DFT results

- hexagonal RhSrAs (#194), (11-20) facet, film 6.2 angstroms in thickness: r2SCAN D(E) averaged from about 0.2 eV below to about 0.2 eV above E_F 0.581 states/eV per atom
- tetragonal AgY3Mg2 (#123), (110) facet, film 7.8 angstroms in thickness: PBEsol D(E) averaged from about 0.2 eV below to about 0.2 eV above E_F 1.211 states/eV per atom
- tetragonal Al3Ag (#129), (100) facet, film 5.7 angstroms in thickness: HISS D(E) averaged from about 0.2 eV below to about 0.2 eV above E_F 0.233 states/eV per atom
- tetragonal Mn3TaTi2 (#123), (110) facet, film 8.4 angstroms in thickness: PBEsol D(E) averaged from about 0.2 eV below to about 0.2 eV above E_F 1.104 states/eV per atom, spin polarisation near the Fermi level -26.28 %, maximum site-projected spin moment 1.999 μ_B